According to PBEsol, Ba2TiRuO6 (space group P4/mmm, tetragonal) (-1% biaxial strain in the (001) plane) has a lattice constant a of 3.923 Å, a lattice constant c of 8.045 Å, a density of 6.967 g/cm³, a mean distance to the nearest neighbour of 2.129 Å, a shortest distance from Ru to its first shell of neighbours of 1.962 Å and a longest distance from Ru to its first shell of neighbours of 2.038 Å.